DFT results

With PBEsol, we obtain for the band of the symmetric C-H stretch of CH3 bonded to Si (one mode per cell) at the reacting site after the step SiH3CH3(g) → SiH2CH3* + H* (at two bonded surface atoms (bare Ge and bare Ge)) on (110)-oriented germanium with hydrogen surface termination outside the reaction site (1.4 nm² supercell) (remark: not checked against measurements; the product may have lower forms) a surface-normal component of the infrared intensity per cell of 1.2 km/mol. With r2SCAN, we obtain for substitutional hydrogen on an oxygen site, H_O, in amorphous indium gallium zinc oxide (In:Ga:Zn = 10:1:1) (H attached to In (1.87 Å) and a second In (1.95 Å), 2.76 Å from the closest O, charge state q = 0) (remark: a learned potential made the glass) a net Bader charge of H of -0.47 e. With DD-PBE0 on HSE06 geometries, we obtain for the V_Al–C_Al pair in alpha-Al2O3 (charge +3, spin 5/2, about C1 symmetry, nucleus: Al with 6 O at 1.91 to 1.93 Å, part of the defect, 3.69 Å from the atom with the most spin) (remark: the isotropic part lacks core polarization) an isotropic ²⁷Al HFCC of -0.26 MHz and a ²⁷Al anisotropic hyperfine constant b (A∥ = a + 2b) of 0.21 MHz. With harmonic transition-state theory on optB88-vdW//rev-vdW-DF2, we obtain for the reaction cyclo[C(CH2CH3)(SiH3)CHCHCHCH]* → cyclo[C(CH2CH3)(SiH2)CHCHCHCH]* + H* on Ni/Si-terminated NiSi(010) (axes b < a < c) (remark: the same calculation in rev-vdW-DF2 missed its lab check on barriers) a base-10 logarithm of the forward reaction rate constant in s⁻¹ at 200 °C of 12.6, a base-10 logarithm of the forward reaction rate constant in s⁻¹ at 300 °C of 12.8, a base-10 logarithm of the forward reaction rate constant in s⁻¹ at 400 °C of 12.8, a log10 kb (s⁻¹ per site, unit coverages) at 300 °C of 8.2 and a log₁₀ of the surface reaction probability per collision from the gas phase at 300 °C of 0.0.